{"formula": "Fe2CoNi (110)", "sg": "#123", "case": "6.1 Å thin film", "xc": "DFT-PBEsol", "average nearest-neighbor distance [angstrom]": 2.386, "extent of the slab's atomic coordinates along the surface normal [angstrom]": 4.150, "min. internuclear distance [angstrom]": 2.334}
{"formula": "galena (PbS)", "sg": "Fm-3m", "case": "(110) surface, 8.5 Å film", "xc": "DFT-PBE", "average nearest-neighbor distance [angstrom]": 2.756, "extent of the slab's atomic coordinates along the surface normal [angstrom]": 6.443, "min. internuclear distance [angstrom]": 2.752}
{"formula": "Sb2STe2", "sg": "#160", "case": "two-dimensional crystal, 2-layer", "xc": "HSE06@PBE", "calculated electronic band gap [eV]": 0.63}
{"formula": "HfZrCl8", "sg": "#3", "xc": "PBE+D3(BJ)", "static εr": 5.9}
{"formula": "InGaSSe", "case": "Mg_In in a sheet, 1/9 substitution", "xc": "DFT-PBE", "unit-cell edge length a [angstrom]": 3.880, "thickness excluding van der Waals radii [angstrom]": 5.028, "mean distance between the dopant and its 4 nearest neighbours [angstrom]": 2.571, "change in the in-plane area per atom [%]": 0.750}
{"formula": "Sc2Ge2S5", "case": "two-dimensional crystal", "xc": "TPSS", "electron affinity (EA) [eV]": 5.06}
{"formula": "CdS", "case": "(11-20)-oriented slab, around 8 angstroms thick, outermost sulfur swapped out for selenium", "xc": "HSE06@PBE", "electron affinity (EA) [eV]": 4.03}
{"formula": "InGa4Al3Sb8", "sg": "#6", "xc": "PET-OMat-S (machine-learned potential)", "formation enthalpy [eV atom⁻¹]": -0.13}
{"formula": "HfMoN2", "sg": "#187", "xc": "PET-OMat-S (machine-learned potential)", "lowest ω_opt(Γ) (< 0 if imaginary) [cm⁻¹]": 122.9}
{"formula": "Cd5STe4", "sg": "#8", "case": "P_Te (site 1 of 4), 1/12 substitution", "xc": "DFT-r2SCAN", "unit-cell edge length a [angstrom]": 7.782, "b lattice parameter [angstrom]": 4.495, "c [angstrom]": 18.73, "mean distance between the dopant and its 4 nearest neighbours [angstrom]": 2.508, "change in cell volume per atom [%]": -2.186}
{"formula": "GeSb2Te4", "sg": "#166", "case": "Sn_Ge, 1/4 substitution", "xc": "DFT (LDA)", "DOS within ~0.4 eV of EF [states/eV per atom]": 0.463}
{"formula": "YSc2N3", "sg": "#123", "case": "V_Y (q = 0), 48-atom host supercell", "xc": "r2SCAN+rVV10", "remark": "doubtful: the moment doesn't fit the electron count, so bands are partly filled on this k-mesh", "calculated energy gap between occupied and unoccupied states [eV]": 0.000}
{"formula": "ZrNi4Zn", "sg": "#216", "case": "V_Ni (q = 0), 24-atom host supercell", "xc": "DFT-PBEsol", "average outward displacement of the defect's nearest neighbors [angstrom]": -0.059, "largest host-atom relaxation distance [angstrom]": 0.074}
{"formula": "BaSrZrSnO6", "sg": "#216", "xc": "DFT (LDA)", "GH [GPa]": 98.55, "VRH-averaged elastic modulus E [GPa]": 248.5, "ν_VRH": 0.261, "aggregate compressional wave velocity VP [km/s]": 6.892, "transverse sound velocity vt of the polycrystalline aggregate [km/s]": 3.921, "elastic Debye temperature θD [K]": 541.6}
{"formula": "ScZrCo2In", "sg": "#65", "xc": "DFT-PBE", "DOS within ~0.4 eV of EF [states/eV per atom]": 1.002}
{"formula": "2H-MoTe2", "sg": "#194", "case": "two-dimensional crystal, 3-layer", "xc": "vdW-DF-cx", "hole effective mass (harmonic mean over directions) [m_0]": 1.743}
{"formula": "elpasolite Rb2KFeF6", "xc": "DFT-PBEsol", "highest spin moment of any atom [μ_B]": 3.906}
{"formula": "SrHfTe6", "sg": "Amm2", "case": "sheet, 1 layer", "xc": "PBE+D3(BJ)", "remark": "doubtful", "E_vac − EF [eV]": 4.40}
{"formula": "Pt2GeSi", "sg": "#4", "xc": "DFT-PBEsol", "unit-cell edge length a [angstrom]": 4.918, "b lattice parameter [angstrom]": 4.630, "c [angstrom]": 5.925, "density [g/cm³]": 13.18, "average nearest-neighbor distance [angstrom]": 2.432, "interaxial angle β in the conventional cell [degrees]": 113.5}
{"formula": "WMoN2", "sg": "#194", "case": "V_W (q = 0), 32-atom host supercell", "xc": "DFT-r2SCAN", "DOS within ~0.4 eV of EF [states/eV per atom]": 0.312}
{"formula": "Bi2SbAsSeTe5", "sg": "Pm", "xc": "PET-OMAD-S+D3(BJ) (machine-learned potential)", "GH [GPa]": 18.88, "VRH-averaged elastic modulus E [GPa]": 49.91, "highest phonon frequency at q = 0 for the cell used in the calculation [cm⁻¹]": 167.6, "mixing energy relative to Bi2Sb2SeTe5 and Bi2As2SeTe5 in the P2/m structure [meV per atom]": -1.747, "ν_VRH": 0.322}
{"formula": "HfSSe", "sg": "#164", "case": "V_Se (q = 0), 24-atom host supercell", "xc": "HSEsol", "remark": "doubtful: the step to a band edge, which was taken from another method's bands, may not hold here", "calculated largest gap near EF [eV]": 0.780, "calculated energy gap between occupied and unoccupied states [eV]": 0.026}
{"formula": "t-HfO2 (100)", "case": "21.6 Å thin film", "xc": "DFT-PBE", "electron affinity (EA) [eV]": 1.93, "measured": "HfO2 (phase not stated): electron affinity 2.7 eV"}
{"formula": "In3Ga2P2As3", "sg": "#160", "xc": "DFT-PBEsol", "C33 [GPa]": 126.7, "C44 [GPa]": 29.55, "ν_VRH": 0.285, "calculated Vickers hardness (empirical relation) [GPa]": 4.825}
{"formula": "NbSnS4", "sg": "P-3m1", "case": "Sb substituting for S (next to 3 Nb), 6.25% Sb", "xc": "PBE+D3(BJ)", "DOS within ~0.4 eV of EF [states/eV per atom]": 0.312}
{"formula": "InGa5Se3Te2S", "case": "two-dimensional crystal", "xc": "DFT-PBEsol", "mean in-plane stiffness (2D Young's modulus) [N/m]": 62.79}
{"formula": "Na2Zn", "sg": "I4/mcm", "xc": "DFT-PBE", "mean atomic volume [Å³ per atom]": 27.4}
{"formula": "Hf2CN", "sg": "#123", "xc": "DFT-PBEsol", "unit-cell edge length a [angstrom]": 3.221, "c [angstrom]": 4.552, "density [g/cm³]": 13.47, "average nearest-neighbor distance [angstrom]": 2.276, "min. internuclear distance [angstrom]": 2.276}
{"formula": "Zr3Al (0001)", "sg": "#194", "case": "5.0 Å thin film", "xc": "WC", "DOS within ~0.2 eV of EF [states/eV per atom]": 1.970}
{"formula": "AlBN2", "sg": "#156", "xc": "DFT-PBE", "formation enthalpy [eV atom⁻¹]": -0.92}
{"formula": "AlGaS2Te", "sg": "#44", "case": "Bi_Te (next to 2 Ga), 1/6 substitution", "xc": "DFT-PBEsol", "remark": "doubtful", "calculated largest gap near EF [eV]": 0.713}
{"formula": "PbSiGe2", "sg": "#1", "case": "V_Ge (q = 0) (site 3 of 4), 32-atom supercell, referenced to the pure elements", "xc": "DFT-PBE", "remark": "doubtful: it relaxed to a cell whose proportions differ from the given one's by over 8%", "E_f [eV]": 1.23}